Formula & Symmetry & Functional & Mean atomic volume [Å^3/atom] \\
\hline
SnSiGe2 & Pmm2, #25 & DFT (LDA) & 24.2 \\
Ag2PbSe2O8 & R-3m & r2SCAN-L & 14.0 \\